Computed values

Task: estimate the r2SCAN result for Li$_{3}$CrH$_{2}$O$_{2}$ (space group Cmmm).
Answer: ⟨V$_{Bader}$⟩(Li) 3.0 Å3, ⟨V$_{Bader}$⟩(Cr) 8.4 Å3, ⟨V$_{Bader}$⟩(O) 13.8 Å3 and ⟨V$_{Bader}$⟩(H) 9.5 Å3

Task: estimate the HSE06 result for BaZnO$_{2}$ (space group Pnma).
Answer: computed minimum direct energy gap 3.98 eV and computed band gap including spin-orbit coupling 3.93 eV

Task: estimate the r2SCAN result for RhPdCuGe (space group F-43m).
Answer: mean atoms-in-molecules (AIM) charge on Rh -0.39 e, mean atoms-in-molecules (AIM) charge on Pd -0.31 e, mean atoms-in-molecules (AIM) charge on Cu 0.27 e and mean atoms-in-molecules (AIM) charge on Ge 0.44 e

Task: estimate the r2SCAN result for SrNi$_{3}$Sn$_{2}$ (space group P6$_{3}$/mmc).
Answer: bare intraband plasma frequency ħω_p 4.48 eV, minimum unscreened ħω_p over polarizations 1.47 eV, lowest bulk plasmon energy 13.01 eV, localized surface plasmon resonance quality factor −ε$_{1}$/ε$_{2}$ at 633 nm 0.16, opaque-surface solar absorptance α$_{sol}$ 44 % and luminous transmittance T$_{lum}$ for a 10 nm thin film 42 %

Task: estimate the r2SCAN result for Ca$_{3}$Ni$_{8}$Cu (space group R3m).
Answer: net magnetic moment μ 0.21 μ_B/atom

Q: What does r2SCAN+rVV10 shifted to the HSE06 gap give for C$_{20}$H$_{18}$F$_{4}$N$_{2}$NiO$_{6}$ (space group P-1)?
A: The refractive index extrapolated to infinite wavelength is 1.66, the electronic dielectric constant is 2.75, the RI at 589 nm is 1.68, the birefringence in the long-wavelength limit is 0.234, the Δn at 589 nm is 0.255 and the Abbe number (ν$_{d}$) is 34.

Task: estimate the r2SCAN result for SrAl$_{2}$GeO$_{6}$ (space group C2/c).
Answer: elastic constant C$_{11}$ 59.7 GPa, elastic constant C$_{12}$ 40.5 GPa, elastic constant C$_{13}$ 60.0 GPa, elastic constant C$_{22}$ 68.2 GPa, elastic constant C$_{23}$ 39.5 GPa and elastic constant C$_{33}$ 199 GPa

Task: estimate the r2SCAN result for RhZnSn4 (space group I4/mcm).
Answer: imaginary part of the interband dielectric function at 3 eV 20 and imaginary part of the interband dielectric function at 5 eV 7.1

Q: What does r2SCAN give for Pt$_{5}$Cu (space group Cmmm)?
A: The ⟨V$_{Bader}$⟩(Pt) is 15.7 Å3 and the ⟨V$_{Bader}$⟩(Cu) is 9.8 Å3.

Task: estimate the r2SCAN result for Ti6SnN (space group R-3m).
Answer: computed band gap including spin-orbit coupling 0.00 eV

Task: estimate the r2SCAN result for WMnNi$_{6}$ (space group P4/mmm).
Answer: net magnetic moment μ 0.00 μ_B/atom

Q: What does r2SCAN+U give for BaLaCoNbO$_{6}$ (space group P1)?
A: The electron effective mass for density of states calculations is 4.7 m₀, the effective density of states at the conduction band edge at 300 K is 2.6e+20 cm⁻³, the energy distance to the next-lowest conduction band with the same spin orientation is 0.29 eV, the hole effective mass m$_{h}$* is 4.8 m₀, the hole DOS effective mass is 5.8 m₀ and the N$_{v}$ at 300 K is 3.5e+20 cm⁻³.

Q: What does HSE06 give for C$_{8}$H$_{14}$O$_{4}$ (space group P2$_{1}$/c)?
A: The computed minimum direct energy gap is 5.01 eV and the computed band gap including spin-orbit coupling is 4.97 eV.

Task: estimate the r2SCAN result for C$_{5}$H$_{7}$ClNO$_{4}$PZn (space group P2$_{1}$/c).
Answer: r2SCAN band gap without spin-orbit coupling 3.73 eV

Q: What does r2SCAN give for CaAuGe (space group Pnma)?
A: The closest Au–Ge contact distance is 2.58 Å, the closest Ca–Au contact distance is 3.06 Å and the closest Ca–Ge contact distance is 3.08 Å.

Task: estimate the r2SCAN result for LaIrZn$_{2}$ (space group Cmcm).
Answer: imaginary part of the interband dielectric function at 3 eV 16 and imaginary part of the interband dielectric function at 5 eV 6.8